First-principles data

Task: estimate the DFT (PBEsol) result for diffusion of Ga along the (11-21)[1-100] symmetric tilt GB in hcp Ru (remark: the same calculation in r2SCAN missed its lab check).
Answer: Em of the substitutional Ga–Ru vacancy pair along [1-100] 1.47 eV and Em of the substitutional Ga–Ru vacancy pair along [11-2-6] 1.54 eV